DFT results

Within DFT (r2SCAN), an O atom (bonded to 3 In and 1 Zn; 3.14 Å from the defect) at interstitial H (charge -1; as a hydroxyl; nearest metals Zn at 2.4 Å, Ga at 2.5 Å, In at 2.5 Å, In at 3.0 Å and Ga at 3.2 Å) in amorphous phase of In-Ga-Zn-O with 2:2:1 cation stoichiometry (remark: such values missed their lab check; a learned potential made the glass; it may ionize in a larger cell; metals trap two of the electrons, and in HSE06 such forms are almost never as stable as charge +1) is found to have a ¹⁷O C_Q of 1.22 MHz and an asymmetry parameter η of the electric field gradient tensor of 0.61.
Within DFT (r2SCAN), an O atom (bonded to 2 In, 1 Ga and 1 Zn; 3.53 Å from the defect) at interstitial H (charge +1; as a hydroxyl; nearest metals Zn at 2.3 Å, Ga at 2.4 Å, Zn at 2.7 Å, In at 2.8 Å and Ga at 2.9 Å) in amorphous phase of In-Ga-Zn-O with 3:1:2 cation stoichiometry (remark: such values missed their lab check; a learned potential made the glass) is found to have a ¹⁷O C_Q of 2.01 MHz and an asymmetry parameter η of the electric field gradient tensor of 0.84.
Within DFT (r2SCAN), an O atom (bonded to 1 In and 2 Ga; 3.03 Å from the defect) at interstitial H (charge -1; as H on metal; nearest metals Ga at 1.6 Å, Ga at 2.1 Å, Zn at 2.9 Å, Ga at 3.2 Å and Ga at 3.2 Å) in amorphous phase of In-Ga-Zn-O with 2:1:2 cation stoichiometry (remark: such values missed their lab check; a learned potential made the glass; usually not the lowest form at this charge; the sign means little, as η is near 1) is found to have a ¹⁷O C_Q of 4.85 MHz and an asymmetry parameter η of the electric field gradient tensor of 0.90.
An O atom (bonded to 3 In and 1 Zn; 3.05 Å from the defect) at interstitial H (charge -1; as a hydroxyl; nearest metals Ga at 2.4 Å, Zn at 2.5 Å, Ga at 2.6 Å, Zn at 2.6 Å and Zn at 3.0 Å) in low-density non-crystalline InGaZnO4 (mass density 5.24 g/cm³) was studied in LAK on r2SCAN geometries (remark: such values missed their lab check; a learned potential made the glass; metals trap two of the electrons, and in HSE06 such forms are almost never as stable as charge +1; includes a lasting rearrangement of the glass), where its ¹⁷O C_Q equals 1.63 MHz.
Within r2SCAN with semicore states, an O atom (bonded to 3 In and 1 Ga at 1.97 to 2.25 Å) in amorphous In-Ga oxide (In:Ga = 2:1) (defect-free, quenched sample 2) (remark: such values missed their lab check; a learned potential made the glass) is found to have a ¹⁷O C_Q of 2.28 MHz.
An O atom (bonded to 3 In; 3.03 Å from the defect) (the higher in coupling of 2 such) at an O vacancy (charge 0; the missing O was bonded to 4 In; nearest metals In at 1.6 Å, In at 1.8 Å, In at 2.2 Å, In at 2.5 Å and In at 3.6 Å) in amorphous In2O3 was studied in DFT (r2SCAN) (remark: such values missed their lab check; a learned potential made the glass), where its ¹⁷O C_Q equals 3.86 MHz and its asymmetry parameter η of the electric field gradient tensor equals 0.46.
An O atom (bonded to 1 In and 3 Zn; 3.34 Å from the defect) at an O vacancy holding two H (charge +2; as one H on metal and a hydroxyl; the missing O was bonded to 2 In, 1 Ga and 1 Zn; nearest metals Ga at 1.7 Å, In at 2.2 Å, Zn at 2.6 Å, In at 2.7 Å and Ga at 3.7 Å) in amorphous phase of In-Ga-Zn-O with 1:3:2 cation stoichiometry was studied in HSE06 on r2SCAN geometries (remark: such values missed their lab check; a learned potential made the glass), where its ¹⁷O C_Q equals -2.99 MHz.
Within LAK on r2SCAN geometries, an O atom (bonded to 2 In and 1 Zn at 1.99 to 2.09 Å) in amorphous phase of In-Ga-Zn-O with 4:1:1 cation stoichiometry (defect-free, quenched sample 3) (remark: such values missed their lab check; a learned potential made the glass) is found to have a ¹⁷O C_Q of 5.16 MHz.
Within HSE06 on r2SCAN geometries, an O atom (bonded to 2 In and 1 Ga; 3.69 Å from the defect) at interstitial H (charge -1; as H on metal; nearest metals Ga at 1.5 Å, Ga at 2.2 Å, Ga at 2.8 Å, Ga at 3.1 Å and Ga at 3.7 Å) in amorphous oxide of In and Ga in the atomic ratio 1:2 (remark: such values missed their lab check; a learned potential made the glass; usually not the lowest form at this charge; includes a lasting rearrangement of the glass) is found to have a ¹⁷O C_Q of 4.59 MHz.
An O atom (bonded to 3 In at 2.02 to 2.16 Å) in amorphous oxide of In and Ga in the atomic ratio 1:1 (defect-free, quenched sample 1) was studied in HSE06 on r2SCAN geometries (remark: such values missed their lab check; a learned potential made the glass), where its ¹⁷O C_Q equals 6.49 MHz.
An O atom (neighbours Ga at 1.85 Å (which has 4 O), Zn at 1.94 Å (4 O), Zn at 2.08 Å (4 O), Zn at 2.24 Å (4 O); 2.65 Å from the defect) at interstitial H (charge -1; as H on metal; nearest metals Zn at 1.6 Å, Zn at 1.7 Å, Zn at 2.9 Å, Ga at 3.0 Å and Zn at 3.2 Å) in amorphous oxide of Ga and Zn in the atomic ratio 1:2 was studied in DFT (r2SCAN) (remark: such values missed their lab check; a learned potential made the glass; usually not the lowest form at this charge), where its ¹⁷O C_Q equals -2.68 MHz and its asymmetry parameter η of the electric field gradient tensor equals 0.61.
Within HSE06 on r2SCAN geometries, an O atom (bonded to 3 In and 1 Ga; 3.49 Å from the defect) at an O vacancy holding one H (charge -1; as H on metal; the missing O was bonded to 4 In; nearest metals In at 2.2 Å, In at 2.4 Å, In at 2.5 Å, In at 2.6 Å and In at 2.6 Å) in amorphous phase of In-Ga-Zn-O with 10:1:1 cation stoichiometry (remark: such values missed their lab check; a learned potential made the glass; it may ionize in a larger cell; metals trap two of the electrons, and in HSE06 such forms are almost never as stable as charge +1; the sign means little, as η is near 1) is found to have a ¹⁷O C_Q of 2.36 MHz.